First-principles data

Compound	Case	Functional	Remark	Ground-state Bader charge of Hf [e]	Q_Bader of Hf (final state, incl. core-hole charge) [e]
HfO₂(1̄11) (monoclinic, fluorinated, F coverage 18.3 nm⁻²)	surface Hf atom (bonded to 4 F and 4 O; 2.2 Å below the adsorbate-free surface's top heavy atom) beside intact adsorbed NH3, coverage 0.76 per nm²	r2SCAN on r2SCAN+rVV10 geometries	the surface is metastable, as it has a lower form; a bond of the surface opens	2.74	2.93